Simulation summary

r2SCAN+rVV10 gives Ir₃AcB (Pm3̄m, no. 221) a magnetic moment per atom of 0.00 μB/atom.
r2SCAN+D4 predicts that CuNF (R3̄m, no. 166) has a volume of 13.9 Å³ per atom.
Our DFT code (r2SCAN) predicts that 10^20 cm⁻³ Ga-doped Ge–50 at.% Si grown at a temperature of 700 °C (remark: an upper limit) has a log₁₀(compensating charge density/cm⁻³) of 12.
HSE06+D3 predicts that ZrNF (Pmmn) has a volume of 12.4 Å³ per atom.
r2SCAN+rVV10 predicts that IrNiBa₃ (R3m, no. 160) has a magnetic moment per atom of 0.19 μB/atom.
r2SCAN gives a (210)-oriented rock-salt tin monoarsenide surface a surface formation energy of 0.51 J/m².
the learned potential PET-MAD (on structures that it relaxed and DFT didn't) predicts that AlMg₃La₂ (P4₃32, no. 212) (ion: H, by: interstitial) has a H interstitial migration barrier (MLIP) of 0.23 eV and an energy barrier for interstitial hydrogen migration in three dimensions from a machine-learned interatomic potential of 0.23 eV.
r2SCAN predicts that interstitial H in BaAl3 (I41/amd) has a H binding energy (one added atom) of 0.56 eV, a relaxation volume Ω_rel of an interstitial hydrogen atom of -0.8 Å3 and a net cell magnetic moment change ΔM for one added H atom of 0.00 Bohr magnetons.
PBEsol gives CsAuI₄O₁₂ (C2, no. 5) a ΔEf of -0.50 eV atom⁻¹.
learned potential, on a structure that it relaxed and DFT didn't predicts that a (101̄1)-oriented NiAs-type vanadium monophosphide surface (P6₃/mmc, no. 194) has a ΔE_ads of H* (MLFF energy, MLFF-optimised geometry) of -1.09 eV.
r2SCAN+rVV10 gives YRbTe₂ (P6₃/mmc, no. 194) a volume of 36.9 Å³ per atom.
r2SCAN gives CoY₂Ge₂ (C2/m, no. 12) a mass density of 6.40 g/cm^3, a ΔE vs. competing phases of 16 meV atom⁻¹, a cohesive energy per atom of 4.92 eV atom⁻¹ and an electronic DOS g(EF) of 0.54 per eV per atom.
DD-r2SCANH with spin-orbit coupling predicts that Cs3NaW2O8 (P-4) has an energy by which the lowest direct gap exceeds the band gap with the DD-r2SCANH functional of 0.00 eV.
r2SCAN+rVV10 predicts that Ag2IBr (R-3m) has a ΔEf of -0.34 eV atom⁻¹.
VASP and PySCF (embedded CASSCF) predicts that Cs₂NaInF₆ doped with trivalent chromium has a ²E level of 2.444 eV, a ⁴T_2 absorption of 1.712 eV and a luminescence photon energy ħω_em of 1.362 eV.
r2SCAN+rVV10 predicts that PbPdTi (F4̄3m, no. 216) has a mass density of 9.86 g/cm^3, a ΔE vs. competing phases of -2 meV atom⁻¹ and a cohesive energy per atom of 4.53 eV atom⁻¹.